First-principles data

* monoclinic BF<sub>5</sub>Mg (110) [C2/c, no. 15]: r2SCAN IP 10.83 eV